Calculated properties

When a surface Rh atom (bonded to H and 9 Rh, and to Ge of the adsorbate; 0.1 Å above the adsorbate-free surface's top heavy atom; one of 3 alike) beside reacted GeH4 (split into GeH (on Rh) and 3 × H (on Rh)) on adsorbate-free Rh (111) facet (coverage 1.01 × 10¹⁴ cm⁻²) is calculated with RPBE ΔSCF on r2SCAN+rVV10 geometries (remark: its lab check passed, but had no case like this; other products may be lower), the Rh 3d5/2 binding energy (referenced to the Fermi level, calibrated to one measured line) is 307.01 eV and the Rh 3d5/2 binding energy shift relative to the substrate peak is -0.21 eV.